First-principles data

| Crystal | Symmetry | Functional | Minimum pair distance r_min around Co sites [Å] |
|---|---|---|---|
| CoSi2 | C2/m | r²SCAN | 2.271 |